DFT results

We ran PET-OMat-S (machine-learned potential) on krypton (space group Fm-3m) (remark: doubtful: it includes the strain energy of another functional's geometry) and found that its energy relative to hcp is 1.07 meV atom⁻¹. We ran DFT (r2SCAN) on xenon (space group Fmmm) (remark: doubtful: it includes the strain energy of another functional's geometry) and found that its energy relative to hcp is 12.63 meV atom⁻¹.